First-principles data

Q: What does r²SCAN give for the (211) surface plane of Sr3Tc4O12 [Im-3m]?
A: The surface energy is 1.42 J m-2.

Q: What does r²SCAN give for the (113) surface plane of FePd6Au [P4/mmm]?
A: The surface energy is 1.58 J m-2.

Task: estimate the r2SCAN+rVV10 result for CoNb4SiTe4 [Ibam].
Answer: B_0 42 GPa

Task: estimate the r²SCAN result for LiCo5Mn6Si12N24 [P1].
Answer: atomic volume 10.4 Å³/atom

Q: What does r²SCAN give for Zr3Co [Cmcm]?
A: The B_0 is 99 GPa.

Q: What does GW (G0W0@r2SCAN) give for ordered Ba0.375Sr0.625Si2 [Pm] (start: r²SCAN)?
A: The calculated energy gap is 1.39 eV.

Task: estimate the r2SCAN+rVV10 result for luzonite-type In0.25Ga0.75As.
Answer: density 5.43 g/cc, energy above the convex hull of competing phases 20 meV per atom and crystal binding energy relative to isolated atoms 3.40 eV per atom

Task: estimate the r²SCAN result for W2FeAl2Si4 [I4/mmm].
Answer: atomic volume 13.3 Å³/atom

Task: estimate the r²SCAN result for BiRh2IrO6 [Cmmm].
Answer: rigidity modulus 87.9 GPa and E-modulus 232 GPa

Q: What does diffusion Monte Carlo on cohesion (with LDA's fixed nodes, against r2SCAN) give for LiSbF6 (lithium hexafluoroantimonate(V)) [R-3]?
A: The DMC correction to E_coh is 0.11 eV per atom.

Q: What does r2SCAN+rVV10 give for Ti2TaS5 [P63/mmc]?
A: The density is 4.84 g/cc, the energy above the convex hull of competing phases is 97 meV per atom, the crystal binding energy relative to isolated atoms is 5.61 eV per atom and the DOS at E_F is 0.45 per eV per atom.

Task: estimate the r²SCAN result for GdNbSiN4 [Pna2_1].
Answer: density 5.98 g/cc, energy above the convex hull of competing phases 90 meV per atom and crystal binding energy relative to isolated atoms 6.24 eV per atom

Task: estimate the r²SCAN result for YZrIrO6 [P2_1/c].
Answer: formation energy -2.60 eV per atom

Task: estimate the r2SCAN+DMFT at 600 K with no U on the anions and a fixed double counting, paramagnetic result for Fe7AlN2 [Fm-3m] (double counting: fixed, bands: r2scan, kelvin: 600).
Answer: paramagnetic DMFT band gap 0.0 eV, largest long-lived local moment of the paramagnet along a single axis from dynamical mean-field theory 2.62 μB and maximum root-mean-square z component of the instantaneous local moment in DMFT 2.84 μB

Task: estimate the r²SCAN result for Ge3WN4 [C2/c].
Answer: atomic volume 13.0 Å³/atom

Q: What does r²SCAN give for the (311) surface plane of Nb12Mn3Sn [Fm-3]?
A: The surface energy is 2.34 J m-2.

Task: estimate the r²SCAN result for RbCeHgO3 [P-1].
Answer: density 6.62 g/cc, energy above the convex hull of competing phases 75 meV per atom and crystal binding energy relative to isolated atoms 4.55 eV per atom

Q: What does r2SCAN+U give for MnGeBO5 [Cmme]?
A: The total magnetic moment per atom is 0.00 μ_B/atom.

Task: estimate the r²SCAN result for La2YGaO6 [P2_1/c].
Answer: atomic volume 13.6 Å³/atom

Q: What does r²SCAN give for TiTa2Nb2S8 [P-6m2]?
A: The density is 5.96 g/cc, the energy above the convex hull of competing phases is 1 meV per atom, the crystal binding energy relative to isolated atoms is 5.79 eV per atom and the DOS at E_F is 0.25 per eV per atom.

Q: What does r²SCAN give for Ag3F8 [P2_1/c] (remark: the magnetic order is undecided)?
A: The maximum local magnetic moment is 0.54 μB and the net magnetization is 0.08 T.

Task: estimate the r2SCAN+rVV10 result for Co2RuSb4 [P2_1/c].
Answer: atomic volume 18.8 Å³/atom

Task: estimate the r²SCAN result for AlZrBO5 [C2/c].
Answer: atomic volume 9.0 Å³/atom

Task: estimate the r2SCAN+U result for SrTi3O4 [P-3m1].
Answer: density 4.16 g/cc, energy above the convex hull of competing phases 296 meV per atom and DOS at E_F 0.23 per eV per atom